According to DFT-PBE, IrNi3Si4 (space group Pm) (-1% biaxial strain in the (100) plane) (remark: doubtful) has an energy relative to the unstrained cell of 1.879 meV/atom.
At the MACE-MPA-0 (machine-learned potential) level, InGa2As2Sb (space group P3m1) (+2% biaxial strain in the (10-10) plane) shows an energy relative to the unstrained cell of 6.310 meV/atom and a mean in-plane stress, positive in tension of 1.784 GPa.